* (10-10) β1-UK2F6 surface, 22.7 Å thick film: DFT-HSE06 (remark: doubtful: it includes the strain energy of another functional's geometry) surface energy 0.30 J/m²
* Zn5Cu4Pd (#123): DFT-PBEsol formation energy -0.19 eV per atom